Calculated properties

According to r²SCAN, Cl at the Σ11 (113)[1-10] symmetric tilt grain boundary in fcc Ir (1.17 solute atoms per nm²) (remark: this method missed its lab check) has a segregation energy at the most favorable segregation site, referenced to the lowest-energy bulk Ir site (negative means segregation is favorable) of -1.23 eV.